Relaxed structures from a DFT study of interstitial H near the interface of orthorhombic HfO2(100) on amorphous SiO2

They can include metastable forms and reference structures, such as a clean host or a free molecule. Learned potentials proposed many of the starting structures, and made any amorphous part.

A periodic cell (HHf50O174Si37, net moment 1 μB), relaxed in r2SCAN:
262
Lattice="11.2608 0 0 0.0512 11.2991 0 0 0 25.829" pbc="T T T"
O 9.644 7.963 0.043
O 11.151 10.218 0.039
O 2.884 5.995 0.085
O 6.704 1.029 0.229
O 4.933 7.621 0.188
O 9.263 1.897 0.269
O 0.355 6.771 0.31
O 7.247 8.806 0.257
O 2.443 10.9 0.372
O 4.821 4.098 0.468
Hf 2.389 1.822 0.929
Hf 9.094 4.091 0.884
Hf 1.105 4.98 0.96
Hf 3.541 9.266 1.037
Hf 11.225 8.57 1.196
Hf 4.585 5.865 1.26
Hf 6.811 10.587 1.317
Hf 10.418 0.631 1.423
Hf 5.874 2.769 1.4
Hf 8.175 7.325 1.456
O 8.784 10.749 1.747
O 4.192 1.6 1.809
O 10.895 3.619 1.782
O 6.54 6.143 1.815
O 1.854 8.404 1.862
O 7.647 3.321 2.448
O 1.991 3.355 2.447
O 5.216 10.043 2.373
O 0.934 1.083 2.452
O 3.075 5.548 2.534
O 8.993 5.477 2.458
O 4.152 7.813 2.629
O 9.866 7.929 2.586
O 11.001 10.197 2.671
O 6.43 0.992 2.784
O 0.677 6.12 2.946
O 7.415 8.869 2.889
O 2.975 10.672 3.041
O 9.743 1.621 3.131
O 5.239 4.043 3.094
Hf 4.541 0.492 3.597
Hf 0.198 2.835 3.6
Hf 7.134 5.189 3.574
Hf 2.376 7.298 3.58
Hf 9.237 9.703 3.687
Hf 3.303 4.047 3.894
Hf 5.623 8.543 3.931
Hf 7.884 1.833 4.035
Hf 10.197 6.316 3.996
Hf 1.233 10.856 3.979
O 3.476 1.974 4.471
O 10.277 4.211 4.52
O 5.769 6.487 4.495
O 1.231 8.751 4.486
O 8.086 11.079 4.557
O 0.495 1.304 5.034
H 5.385 4.189 4.993
O 5.055 10.311 5.006
O 7.214 3.595 5.104
O 2.787 5.785 5.06
O 9.501 8.113 5.06
O 1.658 3.55 5.214
O 8.464 5.794 5.227
O 3.895 8.088 5.226
O 10.675 10.355 5.256
O 6.17 1.281 5.369
O 4.709 4.21 5.703
O 0.176 6.52 5.702
O 6.904 8.768 5.661
O 2.458 11.064 5.726
O 9.104 2.033 5.778
Hf 0.068 8.605 6.242
Hf 2.299 1.81 6.266
Hf 9.077 4.073 6.287
Hf 4.552 6.412 6.26
Hf 6.838 10.812 6.258
Hf 10.319 0.64 6.605
Hf 1.351 5.127 6.624
Hf 8.089 7.398 6.58
Hf 3.634 9.666 6.597
Hf 5.925 2.772 6.769
O 6.39 6.199 7.106
O 1.914 8.523 7.118
O 4.116 1.742 7.213
O 10.903 3.966 7.168
O 8.638 10.789 7.176
O 0.838 1.135 7.59
O 3.158 5.638 7.633
O 9.871 7.925 7.631
O 5.394 10.21 7.65
O 7.654 3.405 7.769
O 8.741 5.668 7.826
O 4.276 7.947 7.821
O 10.998 10.175 7.804
O 1.993 3.382 7.909
O 6.509 1.146 8.006
O 0.774 6.233 8.337
O 7.499 8.534 8.32
O 9.753 1.724 8.442
O 5.246 3.939 8.419
O 3.07 10.767 8.382
Hf 2.498 7.404 8.848
Hf 0.194 2.878 8.933
Hf 6.927 5.204 8.9
Hf 9.199 9.702 8.864
Hf 4.712 0.625 8.969
Hf 1.214 10.793 9.133
Hf 10.175 6.398 9.164
Hf 3.418 4.018 9.332
Hf 5.685 8.675 9.283
Hf 7.931 1.917 9.383
O 1.213 8.726 9.638
O 5.68 6.581 9.672
O 10.269 4.323 9.816
O 3.517 1.951 9.983
O 8.248 11.207 9.967
O 0.627 1.223 10.102
O 2.726 5.811 10.22
O 9.566 8.137 10.215
O 10.675 10.339 10.341
O 5.124 10.423 10.267
O 7.269 3.706 10.415
O 8.381 5.957 10.38
O 3.866 8.164 10.496
O 6.161 1.442 10.627
O 1.597 3.532 10.601
O 6.974 8.917 10.948
O 4.633 4.286 11.04
O 11.266 6.54 11.001
O 2.253 10.815 11.104
O 9.111 2.198 11.171
Hf 4.446 6.381 11.415
Hf 0.141 8.634 11.418
Hf 2.167 1.551 11.502
Hf 9.008 4.27 11.486
Hf 9.962 0.401 11.669
Hf 6.719 10.922 11.669
Hf 1.236 5.256 11.832
Hf 8.216 7.538 11.824
Hf 5.895 3.04 12.102
O 6.364 6.333 12.137
O 1.834 8.208 12.274
Hf 3.358 9.479 12.271
O 10.819 3.986 12.494
O 0.289 1.477 12.607
O 8.452 11.028 12.585
O 3.015 5.79 12.806
O 3.483 1.002 12.929
O 9.882 8.158 12.862
O 10.988 10.286 12.911
O 8.766 5.792 12.969
O 6.097 1.261 13.129
O 4.609 7.724 13.132
O 5.182 10.348 13.07
O 1.899 3.277 13.236
O 7.463 3.786 13.213
Si 0.284 2.873 13.399
Si 6.089 7.203 13.549
O 7.28 8.246 13.526
O 4.541 3.417 13.575
Si 4.791 0.506 13.766
O 0.805 5.848 13.753
Si 10.331 9.255 13.997
Si 7.807 5.136 14.13
O 2.729 9.857 14.141
Si 2.286 6.116 14.297
Si 3.16 3.502 14.365
O 6.469 5.988 14.6
O 0.339 8.695 14.81
O 10.992 2.697 14.857
O 9.2 9.6 15.1
O 2.886 4.878 15.157
O 2.574 7.431 15.162
Si 1.912 8.915 15.151
O 4.745 0.668 15.392
O 2.833 2.335 15.443
O 8.699 4.967 15.46
O 0.388 0.297 15.937
Si 11.029 1.762 16.177
Si 4.073 1.824 16.345
O 9.502 7.346 16.41
O 5.018 3.155 16.505
O 9.479 1.552 16.589
Si 9.209 8.937 16.595
Si 9.401 5.762 16.698
O 1.84 9.527 16.67
O 10.799 5.012 17.034
Si 0.598 10.465 17.116
O 0.56 2.621 17.294
O 7.464 3.084 17.265
O 7.784 9.147 17.39
O 10.453 9.659 17.366
Si 6.005 3.586 17.712
Si 8.654 2.173 17.828
O 3.64 1.401 17.853
Si 11.057 3.802 18.098
O 6.066 5.161 18.114
O 8.611 5.561 18.076
O 0.873 0.006 18.465
O 7.994 0.973 18.67
O 9.695 3.097 18.671
Si 7.068 8.905 18.855
O 5.534 2.752 19.013
Si 7.315 5.801 18.971
O 5.453 9.055 19.129
Si 4.226 1.854 19.316
O 0.685 4.305 19.321
O 7.302 7.372 19.261
O 1.282 6.886 19.654
O 7.783 9.929 19.881
Si 0.335 10.939 19.926
Si 8.414 0.087 19.951
O 0.548 9.358 20.032
O 10.045 11.264 19.991
O 4.682 0.533 20.099
Si 1.158 5.427 20.35
O 3.276 2.664 20.372
O 7.458 5.045 20.384
O 3.082 8.717 20.379
Si 1.546 8.224 20.536
Si 4.692 8.778 20.558
O 2.619 5.1 20.927
O 0.98 0.467 21.108
O 5.077 4.35 21.179
O 7.979 0.872 21.269
O 5.214 7.424 21.283
Si 3.564 3.905 21.415
O 0.15 5.527 21.619
Si 4.671 0.171 21.682
Si 6.581 4.607 21.666
O 5.078 9.906 21.662
O 1.058 7.939 22.06
O 7.23 3.256 22.245
O 3.247 0.406 22.344
Si 7.216 1.661 22.417
Si 1.68 0.663 22.535
O 5.711 1.088 22.506
O 6.502 5.764 22.799
Si 0.429 6.622 22.79
Si 5.471 7.017 22.835
O 3.389 3.67 23.016
O 1.4 2.143 23.132
O 4.075 6.688 23.563
O 1.212 10.88 23.637
O 10.344 6.783 23.658
O 6.173 8.211 23.698
O 8.024 1.369 23.791
O 1.602 6.191 23.797
Si 2.522 2.847 24.116
Si 2.816 6.943 24.58
O 3.316 1.722 24.941
O 2.654 8.47 25.093
Si 10.132 6.438 25.247
Si 5.883 8.656 25.207
Si 1.133 11.049 25.225
Si 7.856 1.877 25.288
O 1.883 3.566 25.487
O 10.649 4.792 25.489
O 7.36 3.38 25.64
O 5.205 10.075 25.605
O 0.586 1.224 25.739
O 8.585 5.878 25.755

A periodic cell (HHf50O174Si37, charge -1), relaxed in r2SCAN:
262
Lattice="11.2608 0 0 0.0512 11.2991 0 0 0 25.829" pbc="T T T"
O 9.692 7.963 0.011
O 11.174 10.192 0.028
O 2.927 5.974 0.103
O 6.688 1.099 0.189
O 4.945 7.613 0.207
O 7.261 8.799 0.213
O 9.266 1.913 0.326
O 0.392 6.755 0.344
O 2.451 10.884 0.379
O 4.848 4.076 0.462
Hf 2.391 1.793 0.946
Hf 9.097 4.127 0.966
Hf 1.19 4.986 1.043
Hf 3.574 9.28 1.079
Hf 11.259 8.567 1.211
Hf 6.821 10.635 1.228
Hf 4.617 5.832 1.329
Hf 10.41 0.593 1.434
Hf 8.21 7.4 1.393
Hf 5.829 2.753 1.482
O 4.231 1.472 1.704
O 8.814 10.622 1.692
O 10.896 3.71 1.87
O 6.58 6.26 1.869
O 1.881 8.421 1.88
O 5.269 9.999 2.333
O 0.922 1.076 2.445
O 2.035 3.308 2.467
O 7.619 3.33 2.477
O 2.978 5.533 2.517
O 8.862 5.587 2.586
O 9.88 7.907 2.57
O 6.652 0.732 2.715
O 4.167 7.784 2.658
O 11.024 10.18 2.688
O 5.189 4.427 2.956
O 0.666 6.155 2.972
O 7.471 8.698 2.981
O 3.03 10.698 3.046
O 9.733 1.613 3.112
H 5.477 2.388 3.41
Hf 4.681 0.599 3.58
Hf 0.232 2.823 3.617
Hf 7.032 5.157 3.635
Hf 2.396 7.298 3.6
Hf 9.246 9.684 3.701
Hf 5.621 8.588 3.944
Hf 7.858 1.82 4.024
Hf 3.393 4.055 3.98
Hf 10.24 6.297 4.032
Hf 1.296 10.842 3.971
O 3.413 1.948 4.48
O 10.284 4.225 4.532
O 5.853 6.567 4.535
O 1.244 8.744 4.498
O 8.136 11.062 4.61
O 0.495 1.284 5.025
O 5.054 10.341 5.003
O 7.23 3.594 5.069
O 2.762 5.798 5.061
O 9.516 8.093 5.056
O 1.639 3.557 5.221
O 8.43 5.823 5.224
O 3.91 8.068 5.242
O 10.682 10.338 5.266
O 6.173 1.276 5.352
O 4.639 4.242 5.706
O 0.174 6.519 5.739
O 6.912 8.805 5.698
O 9.111 2.042 5.761
O 2.426 11.037 5.76
Hf 4.561 6.333 6.246
Hf 2.286 1.8 6.26
Hf 9.056 4.079 6.278
Hf 0.073 8.613 6.254
Hf 6.839 10.838 6.282
Hf 10.308 0.633 6.582
Hf 1.348 5.117 6.641
Hf 8.074 7.411 6.585
Hf 3.642 9.653 6.59
Hf 5.824 2.882 6.652
O 6.387 6.207 7.125
O 1.912 8.522 7.131
O 4.102 1.737 7.193
O 10.885 3.972 7.176
O 8.637 10.803 7.206
O 0.806 1.143 7.587
O 9.857 7.938 7.635
O 7.598 3.432 7.718
O 3.133 5.65 7.659
O 5.388 10.209 7.656
O 8.739 5.671 7.832
O 4.268 7.945 7.841
O 10.996 10.174 7.809
O 1.977 3.382 7.922
O 6.492 1.16 7.976
O 7.493 8.535 8.346
O 9.726 1.749 8.435
O 5.226 3.95 8.424
O 0.76 6.238 8.354
O 3.066 10.777 8.384
Hf 2.495 7.406 8.848
Hf 4.714 0.643 8.942
Hf 0.172 2.877 8.926
Hf 6.917 5.206 8.895
Hf 9.195 9.707 8.868
Hf 1.213 10.796 9.125
Hf 10.165 6.406 9.166
Hf 7.891 1.926 9.333
Hf 3.405 4.029 9.328
Hf 5.67 8.68 9.279
O 1.207 8.733 9.649
O 5.668 6.581 9.686
O 10.267 4.335 9.826
O 3.507 1.958 9.98
O 8.235 11.219 9.97
O 0.623 1.226 10.096
O 2.716 5.818 10.236
O 9.558 8.143 10.228
O 10.664 10.347 10.341
O 5.122 10.436 10.255
O 7.26 3.708 10.4
O 8.368 5.962 10.385
O 3.859 8.173 10.519
O 6.146 1.455 10.616
O 1.584 3.535 10.615
O 4.622 4.29 11.048
O 11.256 6.549 11.013
O 6.959 8.92 10.968
O 2.244 10.819 11.108
O 9.095 2.206 11.159
Hf 4.44 6.384 11.421
Hf 0.132 8.644 11.418
Hf 2.157 1.558 11.492
Hf 9.001 4.267 11.476
Hf 9.936 0.413 11.656
Hf 6.709 10.932 11.652
Hf 1.223 5.258 11.832
Hf 8.205 7.541 11.827
Hf 5.885 3.043 12.087
O 6.359 6.33 12.149
O 1.82 8.219 12.292
Hf 3.348 9.484 12.263
O 10.804 3.988 12.506
O 0.273 1.48 12.6
O 8.438 11.035 12.588
O 3.002 5.79 12.811
O 3.466 1.007 12.934
O 9.87 8.165 12.871
O 10.974 10.298 12.91
O 8.76 5.791 12.969
O 6.083 1.265 13.119
O 4.602 7.717 13.15
O 5.17 10.351 13.063
O 7.451 3.784 13.211
O 1.883 3.273 13.251
Si 0.268 2.869 13.4
O 7.277 8.237 13.547
O 4.531 3.414 13.577
Si 6.083 7.199 13.559
Si 4.78 0.509 13.756
O 0.792 5.845 13.763
Si 10.323 9.269 13.994
Si 7.799 5.133 14.123
O 2.731 9.86 14.149
Si 2.275 6.113 14.298
Si 3.151 3.5 14.366
O 6.463 5.979 14.609
O 0.329 8.713 14.816
O 10.972 2.68 14.86
Si 1.907 8.916 15.146
O 9.198 9.618 15.108
O 2.878 4.876 15.162
O 2.558 7.428 15.168
O 4.746 0.67 15.387
O 2.831 2.337 15.457
O 8.695 4.966 15.457
O 0.383 0.294 15.954
Si 11.019 1.757 16.184
Si 4.08 1.825 16.343
O 9.497 7.353 16.401
O 5.024 3.158 16.496
O 9.474 1.542 16.62
Si 9.209 8.944 16.595
Si 9.398 5.768 16.686
O 1.841 9.52 16.672
O 10.796 5.019 17.029
Si 0.603 10.456 17.123
O 0.551 2.623 17.297
O 7.467 3.098 17.268
O 7.785 9.154 17.396
O 10.455 9.653 17.377
Si 6.005 3.606 17.699
Si 8.649 2.187 17.848
O 3.666 1.401 17.859
Si 11.056 3.813 18.095
O 6.066 5.186 18.086
O 8.613 5.578 18.069
O 0.946 11.284 18.476
O 7.972 1.009 18.71
O 9.694 3.117 18.678
Si 7.067 8.915 18.86
O 5.531 2.794 19.011
Si 7.311 5.813 18.957
O 5.452 9.068 19.138
Si 4.243 1.871 19.321
O 0.69 4.317 19.313
O 7.298 7.381 19.265
O 1.273 6.896 19.66
O 7.786 9.94 19.884
Si 0.338 10.941 19.935
Si 8.416 0.098 19.966
O 10.049 11.281 19.958
O 4.738 0.57 20.116
O 0.53 9.36 20.071
Si 1.167 5.431 20.35
O 3.275 2.668 20.369
O 7.444 5.039 20.36
O 3.075 8.726 20.378
Si 1.541 8.226 20.555
Si 4.684 8.787 20.566
O 2.637 5.108 20.906
O 0.97 0.475 21.117
O 5.073 4.34 21.2
O 8.01 0.846 21.313
O 5.206 7.43 21.283
Si 3.556 3.904 21.425
O 0.177 5.511 21.631
Si 4.687 0.191 21.697
Si 6.585 4.602 21.655
O 5.061 9.919 21.668
O 1.072 7.922 22.077
O 7.242 3.25 22.215
O 3.25 0.454 22.318
Si 7.243 1.661 22.444
Si 1.681 0.683 22.541
O 5.742 1.074 22.541
O 6.523 5.768 22.777
Si 0.461 6.597 22.813
Si 5.476 7.009 22.832
O 3.357 3.672 23.02
O 1.37 2.158 23.131
O 4.092 6.667 23.568
O 1.239 10.883 23.635
O 10.373 6.739 23.676
O 6.174 8.204 23.69
O 8.068 1.428 23.814
O 1.636 6.178 23.815
Si 2.49 2.852 24.133
Si 2.849 6.931 24.612
O 3.273 1.699 24.919
O 2.675 8.457 25.108
Si 5.87 8.639 25.202
Si 1.15 11.038 25.228
Si 7.878 1.952 25.311
Si 10.186 6.408 25.274
O 1.88 3.562 25.516
O 10.655 4.775 25.535
O 5.213 10.075 25.569
O 0.583 1.205 25.747
O 7.427 3.457 25.659
O 8.619 5.893 25.814

A periodic cell (HHf50O174Si37, charge -1), relaxed in r2SCAN:
262
Lattice="11.2608 0 0 0.0512 11.2991 0 0 0 25.829" pbc="T T T"
O 9.698 7.956 0.027
O 2.948 5.996 0.068
O 11.22 10.172 0.064
O 6.751 1.064 0.166
O 4.994 7.619 0.193
O 7.291 8.849 0.225
O 9.32 1.914 0.295
O 0.415 6.76 0.316
O 4.917 4.158 0.383
O 2.497 10.898 0.394
Hf 2.406 1.825 0.973
Hf 9.13 4.115 0.951
Hf 1.205 5.001 1.058
Hf 3.59 9.272 1.074
Hf 11.283 8.533 1.24
Hf 5.897 2.799 1.344
Hf 4.622 5.864 1.294
Hf 6.828 10.657 1.282
Hf 10.447 0.597 1.439
Hf 8.207 7.386 1.391
O 8.788 10.73 1.734
O 4.24 1.613 1.782
O 10.916 3.715 1.861
O 6.561 6.217 1.899
O 1.916 8.407 1.889
O 7.676 3.316 2.416
O 5.277 10.058 2.37
O 0.957 1.06 2.455
O 2.036 3.334 2.479
O 2.98 5.535 2.455
O 8.863 5.58 2.583
O 4.231 7.796 2.639
O 9.859 7.907 2.561
O 6.469 1.002 2.733
O 11.007 10.171 2.688
O 0.67 6.17 2.949
O 7.462 8.764 2.908
O 5.274 4.08 2.972
O 3.018 10.672 3.048
O 9.776 1.621 3.107
Hf 4.585 0.534 3.606
Hf 0.275 2.821 3.626
Hf 7.069 5.116 3.634
Hf 2.468 7.277 3.622
Hf 9.238 9.677 3.71
Hf 7.924 1.818 4.008
Hf 3.404 4.146 4.008
Hf 10.256 6.274 4.041
Hf 5.67 8.602 3.962
Hf 1.266 10.805 3.993
H 4.366 5.822 4.211
O 3.505 1.98 4.471
O 10.318 4.19 4.527
O 1.235 8.702 4.492
O 8.082 11.084 4.532
O 6.228 6.706 4.61
O 0.498 1.256 5.024
O 7.236 3.564 5.049
O 9.466 8.07 5.018
O 5.031 10.331 5.018
O 1.659 3.508 5.231
O 8.497 5.741 5.231
O 2.478 5.82 5.152
O 3.933 8.029 5.198
O 6.14 1.307 5.302
O 10.663 10.313 5.262
O 6.947 8.903 5.695
O 2.447 11.03 5.731
O 9.11 2.006 5.762
O 4.578 4.177 5.772
O 0.05 6.489 5.8
Hf 4.519 6.228 6.116
Hf 2.298 1.789 6.255
Hf 9.062 4.047 6.295
Hf 11.297 8.563 6.262
Hf 6.819 10.89 6.28
Hf 7.97 7.359 6.504
Hf 10.316 0.614 6.602
Hf 3.635 9.618 6.602
Hf 5.823 2.849 6.664
Hf 1.303 5.096 6.677
O 6.322 6.149 7.11
O 1.888 8.505 7.112
O 4.098 1.707 7.195
O 10.865 3.919 7.191
O 8.626 10.805 7.177
O 0.822 1.117 7.591
O 9.79 7.922 7.603
O 5.382 10.21 7.643
O 7.597 3.403 7.715
O 3.137 5.632 7.663
O 8.697 5.65 7.825
O 4.239 7.961 7.844
O 10.978 10.146 7.804
O 1.964 3.361 7.931
O 6.482 1.148 7.957
O 7.454 8.492 8.319
O 9.725 1.712 8.437
O 5.224 3.896 8.447
O 0.737 6.239 8.361
O 3.053 10.75 8.373
Hf 2.496 7.385 8.836
Hf 9.155 9.673 8.837
Hf 4.701 0.625 8.944
Hf 0.166 2.852 8.945
Hf 6.887 5.187 8.889
Hf 10.122 6.395 9.142
Hf 1.2 10.77 9.123
Hf 7.885 1.906 9.334
Hf 3.397 4.021 9.321
Hf 5.651 8.658 9.264
O 1.204 8.717 9.642
O 5.644 6.56 9.682
O 10.248 4.318 9.812
O 8.197 11.193 9.939
O 3.487 1.936 9.973
O 0.601 1.196 10.108
O 2.699 5.804 10.236
O 9.537 8.124 10.208
O 5.107 10.415 10.247
O 10.637 10.322 10.324
O 7.25 3.689 10.402
O 8.349 5.945 10.379
O 3.845 8.152 10.527
O 6.131 1.439 10.604
O 1.566 3.518 10.612
O 11.228 6.532 11.003
O 6.948 8.902 10.957
O 9.093 2.187 11.144
O 4.605 4.271 11.052
O 2.24 10.802 11.106
Hf 4.428 6.366 11.424
Hf 0.115 8.62 11.399
Hf 2.152 1.54 11.492
Hf 8.991 4.255 11.466
Hf 9.945 0.397 11.643
Hf 6.701 10.911 11.636
Hf 1.207 5.253 11.821
Hf 8.191 7.527 11.817
Hf 5.879 3.03 12.085
O 6.347 6.315 12.146
O 1.797 8.202 12.289
Hf 3.334 9.459 12.26
O 10.797 3.975 12.492
O 0.267 1.468 12.607
O 8.436 11.019 12.56
O 2.985 5.781 12.809
O 3.461 1.004 12.935
O 9.857 8.156 12.86
O 10.974 10.284 12.896
O 8.753 5.778 12.961
O 6.079 1.249 13.11
O 5.156 10.338 13.053
O 1.885 3.263 13.241
O 7.448 3.77 13.211
O 4.591 7.699 13.155
Si 0.269 2.865 13.39
O 7.266 8.224 13.54
O 4.533 3.409 13.582
Si 6.074 7.183 13.557
Si 4.775 0.495 13.749
O 0.775 5.832 13.757
Si 10.315 9.259 13.979
Si 7.798 5.122 14.119
O 2.719 9.844 14.146
Si 2.257 6.102 14.295
Si 3.148 3.493 14.361
O 6.461 5.966 14.608
O 0.314 8.706 14.815
O 10.988 2.699 14.857
Si 1.892 8.907 15.146
O 9.189 9.615 15.092
O 2.865 4.866 15.158
O 2.536 7.415 15.171
O 4.744 0.66 15.382
O 2.833 2.332 15.457
O 8.698 4.966 15.453
O 0.398 0.305 15.943
Si 11.039 1.77 16.174
Si 4.083 1.816 16.34
O 9.495 7.357 16.406
O 5.032 3.145 16.497
O 9.492 1.556 16.599
Si 9.205 8.95 16.582
Si 9.4 5.77 16.681
O 1.825 9.518 16.672
O 10.801 5.027 17.027
Si 0.596 10.468 17.117
O 0.567 2.634 17.291
O 7.476 3.088 17.271
O 7.779 9.164 17.38
O 10.442 9.675 17.366
Si 6.013 3.594 17.699
Si 8.668 2.183 17.834
O 3.671 1.396 17.861
Si 11.066 3.819 18.09
O 6.069 5.174 18.087
O 8.615 5.569 18.065
O 0.878 0.012 18.467
O 8.015 0.98 18.68
O 9.708 3.113 18.673
Si 7.076 8.918 18.847
O 5.542 2.783 19.015
Si 7.314 5.81 18.95
O 5.465 9.087 19.137
O 7.295 7.381 19.24
Si 4.248 1.868 19.323
O 0.698 4.324 19.311
O 1.31 6.898 19.656
O 7.815 9.927 19.874
Si 0.358 10.946 19.936
Si 8.436 0.088 19.955
O 0.567 9.364 20.024
O 10.069 11.276 20.015
O 4.737 0.567 20.124
Si 1.182 5.436 20.346
O 3.288 2.668 20.377
O 7.45 5.051 20.362
O 3.1 8.732 20.398
Si 1.562 8.234 20.543
Si 4.711 8.801 20.569
O 2.644 5.103 20.916
O 1.012 0.455 21.127
O 5.086 4.342 21.21
O 7.987 0.864 21.271
O 5.25 7.447 21.278
Si 3.569 3.904 21.433
O 0.181 5.532 21.619
Si 4.708 0.198 21.707
Si 6.598 4.613 21.661
O 5.094 9.928 21.675
O 1.055 7.953 22.058
O 7.263 3.265 22.227
O 3.279 0.446 22.351
Si 7.259 1.672 22.427
O 5.756 1.093 22.547
Si 1.707 0.667 22.56
O 6.539 5.78 22.784
Si 0.459 6.623 22.797
Si 5.507 7.034 22.83
O 3.37 3.677 23.029
O 1.403 2.14 23.16
O 4.11 6.708 23.546
O 10.375 6.755 23.669
O 6.209 8.227 23.693
O 1.266 10.869 23.657
O 8.114 1.407 23.776
O 1.648 6.215 23.786
Si 2.521 2.853 24.151
Si 2.862 6.956 24.584
O 3.331 1.73 24.958
O 2.709 8.479 25.105
Si 5.908 8.671 25.203
Si 7.939 1.915 25.277
Si 10.193 6.411 25.265
Si 1.187 11.027 25.251
O 1.899 3.569 25.529
O 10.665 4.783 25.517
O 7.448 3.416 25.614
O 5.233 10.09 25.597
O 0.614 1.197 25.754
O 8.619 5.887 25.809
